Calculations on monoclinic CdAt3 (C2) with DFT-LDA yield a volume of 42.0 Å³ per atom.
Calculations on orthorhombic TaWV2S8 (Pmm2) (+0.8% isotropic strain within the (010) plane) with r2SCAN+D3(BJ) yield a volume of 18.4 Å³ per atom.